Simulation summary

rev-vdW-DF2 gives decomposition of adsorbed COH to adsorbed OH and adsorbed atomic carbon on the Ru(10-15) surface (remark: this method missed its lab check) an activation barrier from the adsorbed reactant of 0.37 eV.